Li₂ZnO₂ (space group Fdd2) | DFT-HSE06 | computed least direct gap: 4.23 eV | density: 3.77 g/cm³ | energy above competing phases: 42 meV/atom
NaLi2AlF6 (space group I41/acd) | PBE0 | net magnetic moment: 0.00 μB/atom
SrAlSbTe₄ (space group Ama2) | DFT-r2SCAN | volume: 36.6 Å³/atom
Ni₉H (space group I4̄m2) | DFT-r2SCAN | largest atomic moment: 0.84 μB | magnetisation: 0.74 T | size of the spin polarisation at Fermi level: 77 % | lead of parallel spins over the best other order: 13 meV per magnetic atom
ThMnSbN (space group P4/nmm) | r2SCAN+rVV10 | largest atomic moment: 4.02 μB | magnetisation: 0.00 T | lead of parallel spins over the best other order: -348 meV per magnetic atom
Mn₃Ni₄Al (space group I4/mmm) | DFT-PBEsol | net magnetic moment: 0.50 μB/atom
BaNi₃Ge₃ (space group Pm3̄n) | DFT-r2SCAN | formation energy: -0.26 eV/atom
DyAgS₂ (space group P3̄m1) | vdW-DF3-opt2 | density: 6.60 g/cm³
LaSb₃Se₆ (space group Pmc2₁) | r2SCAN+D4 | density: 5.77 g/cm³ | energy above competing phases: 34 meV/atom
K4ScCr2F12 (space group I41md) | a study of an altermagnet's splitting in HSE06 (with r2SCAN's k-mesh correction) (remark: from a coarse k-mesh) | mean altermagnetic splitting in HSE06: 0.111 eV
UIrGe₃ (space group I4mm) | DFT-PBE | density: 11.13 g/cm³ | energy above competing phases: 95 meV/atom | cohesive energy: 5.25 eV/atom | states at Fermi level: 1.11 per eV per atom
MnGaAl (space group P4/nmm) | DFT-r2SCAN | formation energy: -0.12 eV/atom